Simulation summary

Q: What does r²SCAN give for SnO₂ (tetragonal, P42/mnm) with 4.17% Mn occupancy of the Sn site (1.1×10²¹ cm⁻³) (periodic array of neutral dopants, at the undoped r2SCAN lattice, no spin-orbit coupling) (remark: not checked against measurements)?
A: The mean energy of the second-lowest minority-spin Mn d level in the conduction band relative to the VBM is 3.65 eV, the second-lowest minority-spin Mn d conduction-band level, bottom above the VBM is 3.38 eV, the E_max of the second-lowest minority-spin Mn d level in the CB, referenced to the valence band maximum is 3.79 eV, the occupation of the second-lowest minority-spin Mn d level in the CB is 0.0 % and the Mn projection of the second-lowest Mn d level in the minority-spin conduction band is 58 %.